1. (100)-oriented polar orthorhombic ZrO2 surface, 10.5 Å thick film: optB88-vdW (remark: doubtful: it includes the strain energy of another functional's geometry) specific surface energy 1.6 J/m2 [expt.: ZrO2 (monoclinic, P21/c): mean surface energy = 3.4 J/m² (surface enthalpy, anhydrous surface, averaged over facets, calorimetry on nanoparticles)]
2. titanium vanadium germanide TiVGe4 in F222, #22: SevenNet-l3i5 (machine-learned potential) mean atomic volume 16 Å³ per atom
3. Ba-Al compound BaAl4 in I4/mmm, #139, (100)-oriented surface, 9.2 Å thick film: PBE specific surface energy 0.8 J/m2
4. ZnSiO3 in C2/m, neutral H interstitial, 30-atom cell: PBE largest displacement magnitude among host-lattice atoms 0.225 angstrom
5. Ta6AlSiC4 in P-6m2, #187: PBEsol unit-cell edge length a 3.093 angstrom, unit-cell parameter c 18.60 angstrom
6. (001)-oriented B1 CaS surface, 8.5 Å thick film: PET-OMAD-S (machine-learned potential) specific surface energy 0.5 J/m2
7. NaHF2 in I4/mcm, Ca substituting for Na, 1 in 8: PBE computed largest gap near E_F 6.593 eV, computed ε(lowest unoccupied) − ε(highest occupied) 0.000 eV
8. 2H delafossite CuGaO2: PBE unit-cell edge length a 3.022 angstrom, unit-cell parameter c 11.57 angstrom
9. lutetium indium gallium oxide LuIn2GaO6 in R3, #146, neutral point defect In_Ga, 40-atom host supercell, chemical potentials taken from the elemental phases: MACE-MPA-0 (machine-learned potential) energy of formation 0.7 eV
10. vanadium niobium carbide VNbC2 in R-3m, #166, (10-10)-oriented surface, 5.3 Å thick film: PBE specific surface energy 3.1 J/m2
11. Bi2Te2Se, neutral point defect Te_Se in a sheet, -1% equibiaxial in-plane strain on a 35-atom cell, with the pure elements as reservoirs: LDA (remark: doubtful: it includes the strain energy of another functional's geometry) energy of formation 0.6 eV
12. (100)-oriented Sn2SiGe3 surface in Imm2, #44, 4.2 Å slab, dangling bonds saturated with H: PBEsol conduction band minimum below the vacuum level 3.7 eV
13. Co-Ni-Cu compound CoNi2Cu in Pmm2, #25: MACE-MPA-0 (machine-learned potential) (remark: without LO-TO splitting) highest optical phonon frequency at Γ 256 cm⁻¹
14. nickel tin lead sulfide Ni3SnPbS2 in R-3m, #166: PBE ΔH_f -0.3 eV per atom
15. SeS2 in C2, #5: PBE+D3(BJ) volumetric mass density 3.406 g/cc, mean nearest-neighbour (NN) spacing 2.145 angstrom, unit-cell parameter c 4.676 angstrom, cell angle beta (conventional cell) 90.66 degrees, mean bond length at the Se site for 2-fold coordination 2.273 angstrom, mean bond length at the S site for 2-fold coordination 2.177 angstrom
16. HfZr3CN3 in Amm2, #38, neutral point defect N_C, 32 atoms/cell: PBEsol average nearest-neighbor outward relaxation at the defect site 0.009 angstrom, largest displacement magnitude among host-lattice atoms 0.026 angstrom
17. Mg2ZnO3 in P-3m1, neutral O vacancy (next to 6 Mg), under +1.2% of biaxial strain in the (0001) plane ({111} on the underlying cubic axes), 24-atom cell: HSE06@PBE computed largest gap near E_F 2.142 eV, computed ε(lowest unoccupied) − ε(highest occupied) 2.093 eV
18. strontium copper oxide Sr2CuO4 in I4/mmm, #139, (001)-oriented surface, 6.2 Å thick film: PBE mean nearest-neighbour (NN) spacing 2.138 angstrom, z_max − z_min of the slab's atomic positions 3.905 angstrom, minimum atomic pair distance r_min 1.952 angstrom
19. aluminum nitride AlN in F-43m, #216, (110)-oriented surface, 9.2 Å thick film: HSE06@PBE conduction band minimum below the vacuum level 2.6 eV [expt.: AlN (P63mc): electron affinity = 1.9 eV]
20. hafnium tin sulfide Hf2SnS6, neutral point defect V_Hf in a sheet, 27-atom host supercell, chemical potentials taken from the elemental phases: RPBE (remark: doubtful: it includes the strain energy of another functional's geometry) energy of formation 6.8 eV
21. ZrSi2-type HfSi2, point defect Ge_Si (next to 4 Hf and 4 Si), 25% Ge doping: r²SCAN density of electronic states g(E) within roughly 0.4 eV on either side of the Fermi level 0.237 states/eV per atom
22. copper indium aluminum oxide Cu2InAlO4 in C2/m, #12: PBE (remark: without LO-TO splitting) highest optical phonon frequency at Γ 682 cm⁻¹
23. HAl5O8 in P63mc, #186, neutral point defect V_O (site 2 of 4), 28-atom host supercell, chemical potentials taken from the elemental phases: PBE energy of formation 6.5 eV
24. (010)-oriented cotunnite-type CaH2 surface, 8.9 Å thick film: HSE06@PBE computed lowest direct band-gap energy E_dir 4.333 eV